| Compound | System | Method | Height of the departing fragment above its starting position at 111.9 fs [Å] | Height of the departing fragment above its starting position at 145.61 fs [Å] | Height of the departing fragment above its starting position at 187.99 fs [Å] |
|---|---|---|---|---|---|
| clean Mo(110) + 21.5 H/nm² | recoil ejection of MoH from the surface, 10.29 eV outward recoil normal to the surface applied to all of MoH including shared ligands, one trajectory, 10 Mo-Mo, 3 Mo-H, 1 H-Mo bonds to the surface, Mo 1.17 Å below the highest atom, A = 0.84 nm², T = 0 K, fragment tracked as kicked atoms plus retained ligands, lost pieces excluded | r2SCAN molecular dynamics | 3.52 | 4.02 | 4.51 |